Computed values

formula  symmetry  system  functional  remark  reduction of the lattice thermal conductivity at 300 K [%]  added thermal resistivity at 300 K [m K/kW]
alpha-Ga<sub>2</sub>O<sub>3</sub>  -  Ga-site P, uncharged defects at 1E20/cm3, mean over crystal directions  HSE06 (partly with r2SCAN force constants) + T-matrix and Boltzmann transport  the same calculation in r2SCAN missed its lab check  13  10
C  Fd-3m  interstitial Mo, neutral, 1e20 defects/cm³  r2SCAN + T-matrix and Boltzmann transport  this method missed its lab check  83  2.1